Crystal	Space group	Theory	Result
Bi2IrO8Sc	Cmmm	r2SCAN	per-atom electron population of the occupied Bi(6s) states 1.4; centre of gravity of the occupied Bi 6s states with respect to the Fermi energy -9.33 eV; per-atom electron population of the occupied Bi(6p) states 1.1; centre of gravity of the occupied Bi 6p states with respect to the Fermi energy -5.41 eV; per-atom electron population of the occupied Sc(3d) states 1.1; centre of gravity of the occupied Sc 3d states with respect to the Fermi energy -4.02 eV
Al3Ca4Pd2	C2/m	r2SCAN	per-atom electron population of the occupied Pd(4d) states 9.5; centre of gravity of the occupied Pd 4d states with respect to the Fermi energy -3.68 eV; per-atom electron population of the occupied Al(3p) states 2.7; centre of gravity of the occupied Al 3p states with respect to the Fermi energy -2.26 eV
AlInMgO4	P4_122	r2SCAN	avg. Bader vol. (Mg) 4.5 Å3; avg. Bader vol. (In) 11.0 Å3; avg. Bader vol. (Al) 3.8 Å3; avg. Bader vol. (O) 14.1 Å3
Co5MoTi6	Immm	r2SCAN	modulus of rigidity (G) 86.9 GPa; Young's modulus of elasticity 221 GPa; Poisson's coefficient ν 0.27; density ρ 6.86 g/cc; incompressibility K 160 GPa; A^U 0.05